First-principles data

compound & space group & functional & Co 3d orbital occupancy per atom & cobalt 3d band centre (filled states only, Fermi level at zero) [eV] & Ni 3d orbital occupancy per atom & nickel 3d band centre (filled states only, Fermi level at zero) [eV] & Cu 3d orbital occupancy per atom & copper 3d band centre (filled states only, Fermi level at zero) [eV] \\
\hline
CoNi2Cu & R-3m & r2SCAN & 7.7 & -3.01 & 8.8 & -2.23 & 9.8 & -3.12 \\